First-principles data

Formula & Space group & Method & Magnetic moment [μB per atom] \\
\hline
hexagonal Ca2 Cu1 P3 Zn2 & P6$_{3}$/mmc & HSE06 hybrid DFT & 0.00 \\
rhombohedral In1 Na1 S2 & R-3m & r2SCAN meta-GGA & 0.00 \\
SrCd2P2 & P-3m1 & GGA-PBE & 0.00 \\
monoclinic Co1 Fe3 Li2 O8 & P2/c & r2SCAN meta-GGA & 0.07 \\